With DFT-r2SCAN, we obtain for HfNa<sub>2</sub>O<sub>6</sub>W [No. 148] an ab-plane hole mass of 4.5 m_0 and a m<sub>h</sub>* along c of 4.2 m_0. With DFT-r2SCAN, we obtain for InNiPr [No. 189] an EFG V<sub>zz</sub> (In) of 1.67 ×10²¹ V/m², an asymmetry parameter η of the In EFG tensor of 0.82, a magnitude of e²qQ/h at the In site of 31.2 MHz and an In NQR frequency ν<sub>NQR</sub> (highest line) of 4.90 MHz. Calculations on LaPd<sub>6</sub>Sn<sub>4</sub> [No. 187] with DFT-r2SCAN yield an ε<sub>2</sub> at 3 eV excluding the intraband (Drude) term of 10 and an ε<sub>2</sub> at 5 eV excluding the intraband (Drude) term of 7.1. With r2SCAN+rVV10, we obtain for Cl<sub>4</sub>FPa [No. 87] an ab-plane hole mass of 4.6 m_0 and a m<sub>h</sub>* along c of 5.7 m_0. Calculations on CsLuSe<sub>3</sub>Zn [No. 63] with r2SCAN+rVV10 shifted to the HSE06 gap yield a RI at 589 nm (along a) of 2.46, an index of refraction along b at a wavelength of 589 nm of 2.33 and a n (E ∥ c, λ = 589 nm) of 2.47. With r2SCAN+rVV10, we obtain for In<sub>2</sub>S<sub>5</sub>Zn<sub>2</sub> [No. 160] an ab-plane hole mass of 0.58 m_0. With DFT-HSE06, we obtain for LaOSbZn [No. 166] a calculated bandgap energy of 0.87 eV. With DFT-r2SCAN, we obtain for Ni<sub>3</sub>Pd<sub>3</sub>Se<sub>8</sub> [No. 166] an average Bader charge of Ni of 0.46 e, an average Bader charge of Pd of 0.30 e and an average Bader charge of Se of -0.29 e. With DFT-r2SCAN, we obtain for ZrTiAl2 [P4/mmm] a mean Zr Bader volume of 17.1 Å3, a mean Ti Bader volume of 13.4 Å3 and a mean Al Bader volume of 20.1 Å3. With DFT-r2SCAN, we obtain for SrAu3 [Pmmm] an EFG V<sub>zz</sub> (Sr) of 1.93 ×10²¹ V/m², an asymmetry parameter η of the Sr EFG tensor of 0.07, a magnitude of e²qQ/h at the Sr site of 14.2 MHz and a Sr NQR frequency ν<sub>NQR</sub> (highest line) of 2.37 MHz. Calculations on GeRu<sub>4</sub>V<sub>3</sub> [No. 47] with DFT-r2SCAN yield an absorption cross section per unit volume of a small sphere in water from 400 to 700 nm of 7.4 μm²/μm³ and an absorption cross section per unit volume of a small sphere in water from 700 to 1350 nm of 3.2 μm²/μm³. Calculations on CaIn<sub>2</sub>Ni<sub>2</sub> [No. 129] with DFT-r2SCAN yield a Ni–In nearest-neighbor distance of 2.49 angstrom and a Ca–Ni nearest-neighbor distance of 3.21 angstrom.